| crystal | case | functional | remark | result |
|---|---|---|---|---|
| w-AlN:Sc with Sc at 33.3% of cation sites | (0001) film, -1% biaxial strain, one Al32Sc16N48 SQS, lowest-barrier unconstrained switching path found, 48 f.u. | r2SCAN+rVV10 | not checked against measurements | ferroelectric switching energy barrier 66.5 meV per formula unit |
| w-Al0.67Sc0.33N:Ga with Ga at 8.33% of cation sites | film orientation (0001), biaxial strain +1%, one Al28Sc16Ga4N48 SQS, switching path: uniform, via layered hexagonal | LDA | not checked against measurements | ferroelectric switching energy barrier 138.9 meV per formula unit; relative energy of the reversed state (initial state = 0, dopants not redistributed) 2.7 meV per formula unit |
| vacancy-compensated Y-doped Pca2₁ ZrO2, Y on 6.25% of cation sites and vacancies on 1.56% of O sites | zero stress, single Zr30Y2O63 SQS cell, homogeneous polarization switching with polar and spacer layers interchanged | HSE06 on r2SCAN+rVV10 geometries | not checked against measurements | ferroelectric switching energy barrier 31.9 meV per formula unit |
| wurtzite ZnO with uncompensated vacancies on 4.17% of the O sites | stress-free, Zn48O46 cell, uniform polarization reversal through the layered hexagonal structure | r2SCAN+rVV10 | not checked against measurements | ferroelectric switching energy barrier 120.7 meV per formula unit; relative energy of the reversed state (initial state = 0, dopants not redistributed) -0.1 meV per formula unit; c-axis spontaneous polarization, half the polarization change on switching 86.1 μC/cm2 |
| vacancy-compensated Pb-doped Pca2₁ HfO2, Pb on 6.25% of cation sites and vacancies on 3.12% of O sites | zero stress, one Hf30Pb2O62 SQS supercell, best unconstrained minimum-energy path found for switching 32 f.u. | LDA | not checked against measurements | ferroelectric switching energy barrier 29.7 meV per formula unit |
| polar orthorhombic (Pca21) HfO2 with Sr on 3.12% of the cation sites and compensating vacancies on 1.56% of the O sites | (111) film at +1% biaxial strain, one quasi-random Hf31SrO63 cell, uniform polarization reversal with the polar and spacer layers swapping roles | PBEsol | not checked against measurements; another path to the same state is lower | ferroelectric switching energy barrier 78.0 meV per formula unit |
| wurtzite Al0.75Sc0.25N with Lu on 4.17% of the cation sites | stress-free, one quasi-random Al34Sc12Lu2N48 cell, lowest unconstrained path found for polarization reversal in 48 formula units | PBEsol | not checked against measurements | ferroelectric switching energy barrier 67.6 meV per formula unit |
| vacancy-compensated Sc-doped Pca2₁ ZrO2, Sc on 6.25% of cation sites and vacancies on 1.56% of O sites | (001) film, +2% biaxial strain, one Zr30Sc2O63 SQS, lowest-barrier unconstrained switching path found, 32 f.u. | LDA | not checked against measurements; the path passes a structure below both polar states | ferroelectric switching energy barrier 20.0 meV per formula unit |
| w-AlN:Gd with Gd at 8.33% of cation sites | (0001) film, +1% biaxial strain, one Al44Gd4N48 SQS, lowest-barrier unconstrained switching path found, 48 f.u. | r2SCAN | not checked against measurements | ferroelectric switching energy barrier 65.3 meV per formula unit |
| Mg-Hf co-doped wurtzite AlN with 16.7% Mg and 16.7% Hf on the cation sites | 0 GPa, one Al32Mg8Hf8N48 quasirandom supercell, spatially uniform +P to −P switching through P6_3/mmc | r2SCAN | not checked against measurements | ferroelectric switching energy barrier 109.3 meV per formula unit; relative energy of the reversed state (initial state = 0, dopants not redistributed) -5.8 meV per formula unit; c-axis spontaneous polarization, half the polarization change on switching 116.7 μC/cm2 |
| polar o-HfO2 co-doped with cation-site Sc (12.5%) and anion-site F (6.25%) | zero stress, single Hf28Sc4O60F4 SQS cell, homogeneous polarization switching with polar and spacer layers interchanged | r2SCAN+rVV10 | not checked against measurements; another path to the same state is lower | ferroelectric switching energy barrier 114.1 meV per formula unit |
| vacancy-compensated Sc-doped Pca2₁ Hf0.5Zr0.5O2, Sc on 6.25% of cation sites and vacancies on 1.56% of O sites | (111) epitaxial film, biaxial strain of -1%, alloy modelled by one Hf15Zr15Sc2O63 SQS, spatially uniform switching where the spacer layers turn polar and the polar layers turn into spacers | HSE06 on r2SCAN+rVV10 geometries | not checked against measurements | ferroelectric switching energy barrier 51.2 meV per formula unit |
| polar o-Hf0.5Zr0.5O2 co-doped with cation-site La (12.5%) and anion-site F (6.25%) | zero stress, single Hf14Zr14La4O60F4 SQS, homogeneous polarization switching via Pbcm, O ions crossing the cation planes | r2SCAN | not checked against measurements | ferroelectric switching energy barrier 157.0 meV per formula unit; relative energy of the reversed state (initial state = 0, dopants not redistributed) 18.9 meV per formula unit; c-axis spontaneous polarization, half the polarization change on switching 68.5 μC/cm2 |
| polar orthorhombic (Pca21) Hf0.5Zr0.5O2 with Mg on 3.12% of the cation sites and compensating vacancies on 1.56% of the O sites | (111) film at +2% biaxial strain, one quasi-random Zr16Hf15MgO63 cell, uniform polarization reversal through the tetragonal structure | PBEsol | not checked against measurements | ferroelectric switching energy barrier 32.2 meV per formula unit; relative energy of the reversed state (initial state = 0, dopants not redistributed) 4.5 meV per formula unit; c-axis spontaneous polarization, half the polarization change on switching 44.8 μC/cm2 |
| polar o-HfO2 co-doped with cation-site Y (3.12%) and anion-site F (1.56%) | zero stress, one Hf31YO63F SQS supercell, best unconstrained minimum-energy path found for switching 32 f.u. | LDA | not checked against measurements | ferroelectric switching energy barrier 57.2 meV per formula unit |
| polar orthorhombic (Pca21) ZrO2 with Ga on 6.25% of the cation sites and F on 3.12% of the anion sites | stress-free, one quasi-random Zr30Ga2O62F2 cell, uniform polarization reversal through the tetragonal structure | HSE06 on r2SCAN+rVV10 geometries | not checked against measurements | ferroelectric switching energy barrier 36.0 meV per formula unit |
| w-GaN:Sc with Sc at 8.33% of cation sites | (0001) film, +1% biaxial strain, one Ga44Sc4N48 SQS, lowest-barrier unconstrained switching path found, 48 f.u. | LDA | not checked against measurements | ferroelectric switching energy barrier 107.4 meV per formula unit |
| Ca-Si co-doped wurtzite GaN with 4.17% Ca and 4.17% Si on the cation sites | zero stress, one Ga44Ca2Si2N48 SQS supercell, best unconstrained minimum-energy path found for switching 48 f.u. | HSE06 on r2SCAN+rVV10 geometries | not checked against measurements | ferroelectric switching energy barrier 103.0 meV per formula unit |
| vacancy-compensated Ca-doped Pca2₁ ZrO2, Ca on 3.12% of cation sites and vacancies on 1.56% of O sites | (111) epitaxial film, biaxial strain of 0%, alloy modelled by one Zr31CaO63 SQS, spatially uniform switching where the spacer layers turn polar and the polar layers turn into spacers | PBEsol | not checked against measurements | ferroelectric switching energy barrier 41.5 meV per formula unit; relative energy of the reversed state (initial state = 0, dopants not redistributed) 18.8 meV per formula unit; c-axis spontaneous polarization, half the polarization change on switching 49.8 μC/cm2 |
| vacancy-compensated Ca-doped Pca2₁ Hf0.5Zr0.5O2, Ca on 9.38% of cation sites and vacancies on 4.69% of O sites | zero stress, one Zr15Hf14Ca3O61 SQS supercell, best unconstrained minimum-energy path found for switching 32 f.u. | r2SCAN | not checked against measurements; a more distorted form of the stress-free polar phase is lower | ferroelectric switching energy barrier 0.2 meV per formula unit |
| Pca2_1 Hf0.5Zr0.5O2:(Al,Ga) with 6.25% Al and 6.25% Ga on the cation sublattice and 3.12% charge-compensating V_O on the O sublattice | zero stress, single Hf14Zr14Al2Ga2O62 SQS, homogeneous polarization switching via Pbcm, O ions crossing the cation planes | HSE06 on r2SCAN+rVV10 geometries | not checked against measurements; the polar phase is strongly distorted; includes an atom's hop to another site | ferroelectric switching energy barrier 164.6 meV per formula unit |
| wurtzite AlN with substitutional Mg (2.08% of cations) and substitutional O (2.08% of anions) | zero stress, one Al47MgN47O SQS supercell, best unconstrained minimum-energy path found for switching 48 f.u. | r2SCAN | not checked against measurements | ferroelectric switching energy barrier 85.2 meV per formula unit |
| polar Pca2₁ phase of ZrO2 with 6.25 cat.% C | zero stress, one Zr30C2O64 SQS supercell, best unconstrained minimum-energy path found for switching 32 f.u. | r2SCAN | not checked against measurements | ferroelectric switching energy barrier 45.5 meV per formula unit |
| polar Pca2₁ phase of ZrO2 with 6.25 cat.% Ti | (111) film, -3% biaxial strain, one Zr30Ti2O64 SQS, lowest-barrier unconstrained switching path found, 32 f.u. | PBEsol | not checked against measurements; the path passes a structure below both polar states | ferroelectric switching energy barrier 12.6 meV per formula unit |